Calculated properties

At the HSE06 on r2SCAN geometries level, an In atom (bonded to 5 O at 2.07 to 2.20 Å) in amorphous InGaZnO4 generated with a cooling rate of 270 K/ps (defect-free, quenched sample 2) (remark: such values missed their lab check, which had only other elements; a learned potential made the glass) shows an indium-115 quadrupolar coupling C_Q of -198 MHz.

At the r2SCAN with semicore states level, an In atom (bonded to 6 O at 2.06 to 2.31 Å) in a-InGaZnO (In:Ga:Zn = 3:1:1) (defect-free, quenched sample 2) (remark: such values missed their lab check, which had only other elements; a learned potential made the glass) shows an indium-115 quadrupolar coupling C_Q of 98 MHz.

At the HSE06 on r2SCAN geometries level, an In atom (bonded to 5 O; to 6 O without the defect; 2.69 Å from the defect) at an O vacancy holding two H (charge +2; as one H on metal and a hydroxyl; the missing O was bonded to 2 In and 2 Ga; nearest metals Ga at 2.0 Å, In at 2.2 Å, Ga at 2.2 Å, In at 2.7 Å and Ga at 3.4 Å) in amorphous In-Ga mixed oxide with a molar In-to-Ga ratio of 3:1 (remark: such values missed their lab check, which had only other elements; a learned potential made the glass; the sign means little, as η is near 1) shows an indium-115 quadrupolar coupling C_Q of 271 MHz.

At the DFT (r2SCAN) level, an In atom (bonded to 6 O; 3.92 Å from the defect) at an O vacancy holding one H (charge +1; as H on metal; the missing O was bonded to 3 In and 1 Ga; nearest metals In at 2.0 Å, Ga at 2.0 Å, In at 2.7 Å, In at 3.3 Å and Ga at 3.6 Å) in a-InGaZnO (In:Ga:Zn = 2:1:1) (remark: such values missed their lab check, which had only other elements; a learned potential made the glass) shows an indium-115 quadrupolar coupling C_Q of 204 MHz and an electric field gradient asymmetry parameter of 0.44.

At the LAK on r2SCAN geometries level, an In atom (with a share of the trapped electrons; neighbours O at 2.12, 2.19, 2.39 and 2.42 Å; nearest metal In at 3.10 Å; 1.85 Å from the defect) at an O vacancy (charge 0; the missing O was bonded to 3 In; nearest metals In at 1.8 Å, In at 1.9 Å, In at 2.5 Å, In at 3.2 Å and Zn at 3.5 Å) in amorphous In-Ga-Zn oxide (In:Ga:Zn = 2:1:2) (remark: such values missed their lab check, which had only other elements; a learned potential made the glass) shows an indium-115 quadrupolar coupling C_Q of 261 MHz and an electric field gradient asymmetry parameter of 0.30.

At the LAK on r2SCAN geometries level, an In atom (bonded to 5 O; 3.93 Å from the defect) at an O vacancy (charge 0; the missing O was bonded to 4 In; nearest metals In at 1.8 Å, In at 2.0 Å, In at 2.6 Å, In at 3.0 Å and In at 3.7 Å) in a-In2O3 (remark: such values missed their lab check, which had only other elements; a learned potential made the glass; it may ionize in a larger cell) shows an indium-115 quadrupolar coupling C_Q of -245 MHz.